Boltzmann equation in PET-MAD, on a structure that the potential relaxed and DFT didn't run on Ra2BiI (R-3m, rhombohedral), temperature: 300 finished: average phonon linewidth as a percentage of frequency at 300 K from a BTE calculation with a machine learning potential (MLP) = 10.5 %
Boltzmann equation in PET-MAD, on a structure that the potential relaxed and DFT didn't run on elpasolite Cs2NaScBr6 (Fm-3m, cubic), temperature: 300 finished: average phonon linewidth as a percentage of frequency at 300 K from a BTE calculation with a machine learning potential (MLP) = 16.3 %